## SnTeO4 (Pnc2)
hybrid DFT (HSE06) results
calculated min. direct gap: 3.12 eV
calculated E_gap with SO coupling: 2.89 eV
calculated direct band gap with SOC: 3.08 eV

## Li3DyBi2S6 (C2/m, #12)
hybrid DFT (HSE06) results
remark: 4f levels left out
calculated min. direct gap: 2.89 eV

## C13H14Br2Ti (C2/c, #15)
r2SCAN+rVV10 results
calculated min. direct gap: 1.86 eV

## KO4H4F (Pbca, #61)
DFT (r2SCAN) results
calculated min. direct gap: 5.24 eV

## C6H4Br2O (P21/c)
hybrid DFT (HSE06) results
calculated min. direct gap: 4.76 eV
calculated E_gap with SO coupling: 4.62 eV

## Li8PdO6 (R-3, #148)
DFT (r2SCAN) results
calculated min. direct gap: 2.14 eV

## Sm3CuGeS7 (P63, #173)
DFT (r2SCAN) results
remark: 4f levels left out
calculated min. direct gap: 2.22 eV

## Na4AgAt5 (R-3m, #166)
hybrid DFT (HSE06) results
calculated min. direct gap: 2.58 eV
calculated E_gap with SO coupling: 1.69 eV
calculated direct band gap with SOC: 1.69 eV

## VW3(PO4)6 (P1, #1)
hybrid DFT (HSE06) results
calculated min. direct gap: 1.58 eV

## Li4GaRuO6 (C2, #5)
hybrid DFT (HSE06) results
calculated min. direct gap: 2.88 eV

## Cs2RbGdF6 (P21/c, #14)
hybrid DFT (HSE06) results
calculated min. direct gap: 8.12 eV

## C4H12CuN10O8 (P21/c, #14)
hybrid DFT (HSE06) results
calculated min. direct gap: 2.86 eV

## NaYUS4 (Imma, #74)
hybrid DFT (HSE06) results
calculated min. direct gap: 2.55 eV

## NaUVO5 (C2/c, #15)
r2SCAN+U results
calculated min. direct gap: 0.82 eV
calculated E_gap with SO coupling: 0.76 eV

## Rb3Sm3ZrSe8 (R-3m, #166)
r2SCAN+rVV10 results
remark: 4f levels left out
calculated min. direct gap: 1.71 eV

## KNb2Cl11 (P-1, #2)
hybrid DFT (HSE06) results
calculated min. direct gap: 3.18 eV
calculated E_gap with SO coupling: 3.17 eV

## CuFeBr4 (C2221, #20)
hybrid DFT (HSE06) results
calculated min. direct gap: 2.02 eV

## C12H12Br2CuN2O3 (P-1, #2)
hybrid DFT (HSE06) results
calculated min. direct gap: 3.84 eV

## Ba2PbAmO6 (P-1)
hybrid DFT (HSE06) results
calculated min. direct gap: 2.23 eV

## Na6CdSi2 (C2/m)
DFT (r2SCAN) results
calculated min. direct gap: 0.37 eV

## KCaTiBr6 (C2/c, #15)
hybrid DFT (HSE06) results
calculated min. direct gap: 2.67 eV

## Zn2As2O7 (C2/c)
hybrid DFT (HSE06) results
calculated min. direct gap: 4.32 eV
calculated E_gap with SO coupling: 4.19 eV

## C6H10Cl6N4Sn (P21/c, #14)
hybrid DFT (HSE06) results
calculated min. direct gap: 3.89 eV
calculated E_gap with SO coupling: 3.89 eV
calculated direct band gap with SOC: 3.89 eV

## SrTh(BO3)2 (R-3, #148)
hybrid DFT (HSE06) results
calculated min. direct gap: 6.38 eV
calculated E_gap with SO coupling: 6.33 eV
calculated direct band gap with SOC: 6.33 eV

## Sr3ZnCoO6 (C2/c, #15)
hybrid DFT (HSE06) results
calculated min. direct gap: 2.97 eV

## Li3GdP2 (P-3m1, #164)
DFT (r2SCAN) results
calculated min. direct gap: 1.32 eV

## BiNi2SbO6 (R3, #146)
hybrid DFT (HSE06) results
calculated min. direct gap: 3.75 eV
calculated E_gap with SO coupling: 3.38 eV

## C16H17ClN4OS (P-1, #2)
hybrid DFT (HSE06) results
calculated min. direct gap: 4.03 eV
calculated E_gap with SO coupling: 3.93 eV

## Li2CeSnCl8 (P-1, #2)
hybrid DFT (HSE06) results
calculated min. direct gap: 1.39 eV
calculated E_gap with SO coupling: 1.20 eV
calculated direct band gap with SOC: 1.25 eV

## Gd4Hf3O12 (P-1)
hybrid DFT (HSE06) results
calculated min. direct gap: 6.06 eV
calculated E_gap with SO coupling: 6.03 eV

## Ra6ThO8 (Fm-3m, #225)
hybrid DFT (HSE06) results
calculated min. direct gap: 3.57 eV
calculated E_gap with SO coupling: 3.39 eV
calculated direct band gap with SOC: 3.39 eV

## NaLuPo2 (R-3m, #166)
hybrid DFT (HSE06) results
calculated min. direct gap: 2.14 eV
calculated E_gap with SO coupling: 0.72 eV
calculated direct band gap with SOC: 1.23 eV